Calculated properties

## Sc4Sr3O9 (R3, No. 146)
r²SCAN results
shear modulus: 66 GPa
Young's modulus: 171 GPa

## CsCuHfTe3 (Cmcm)
r²SCAN results
shear modulus: 18 GPa
Young's modulus: 44 GPa

## Tb2BaTe4 (Pnma, No. 62)
r²SCAN results
shear modulus: 22 GPa
Young's modulus: 56 GPa

## PbHg2SiP4 (I-4, No. 82)
r²SCAN results
shear modulus: 33 GPa
Young's modulus: 85 GPa

## RbOs2O6 (Fd-3m)
GGA-PBEsol results
shear modulus: 87 GPa
Young's modulus: 216 GPa

## cubic potassium hexafluoromanganate(IV)
r²SCAN results
shear modulus: 12 GPa
Young's modulus: 30 GPa

## 3R-copper indium oxide
r2SCAN+U results
shear modulus: 39 GPa
Young's modulus: 106 GPa

## Ti4ScN4 (I4/m, No. 87)
r²SCAN results
shear modulus: 153 GPa
Young's modulus: 375 GPa

## CuCaF4 (I4/mcm, No. 140)
r2SCAN+U results
shear modulus: 38 GPa
Young's modulus: 100 GPa

## Ti2Si (I4/mmm)
r²SCAN results
shear modulus: 48 GPa
Young's modulus: 128 GPa

## FeMnCsF6 (Imma, No. 74)
r2SCAN+U results
shear modulus: 26 GPa
Young's modulus: 66 GPa

## TaCu3TeSe2S (Cm, No. 8)
r2SCAN+rVV10 results
shear modulus: 27 GPa
Young's modulus: 67 GPa

## MnTa (Pm-3m, No. 221)
r²SCAN results
shear modulus: 129 GPa
Young's modulus: 332 GPa

## NbTe4 (P4/ncc)
r2SCAN+rVV10 results
shear modulus: 26 GPa
Young's modulus: 64 GPa

## Ru2MgBa3O9 (P63/mmc, No. 194)
r²SCAN results
shear modulus: 62 GPa
Young's modulus: 158 GPa

## MgSnP2 (I-42d)
r2SCAN+rVV10 results
shear modulus: 29 GPa
Young's modulus: 75 GPa

## La2GeCl2 (P-3m1, No. 164)
r²SCAN results
shear modulus: 16 GPa
Young's modulus: 39 GPa

## GaCdAsS (R3m, No. 160)
r2SCAN+rVV10 results
shear modulus: 30 GPa
Young's modulus: 80 GPa

## Zn3Au2Y (P6/mmm, No. 191)
r²SCAN results
shear modulus: 47 GPa
Young's modulus: 124 GPa

## ThW2O8 (thorium tungstate) (C2/c, No. 15)
r²SCAN results
shear modulus: 34 GPa
Young's modulus: 90 GPa

## Nb4O5 (P42/nmc, No. 137)
r²SCAN results
shear modulus: 127 GPa
Young's modulus: 325 GPa

## SrGe2O5 (Cmce, No. 64)
r²SCAN results
shear modulus: 67 GPa
Young's modulus: 169 GPa

## NiZnMg30O32 (P4/mmm, No. 123)
r2SCAN+U results
shear modulus: 132 GPa
Young's modulus: 314 GPa

## Th3IrTe2 (C2/m)
r²SCAN results
shear modulus: 34 GPa
Young's modulus: 87 GPa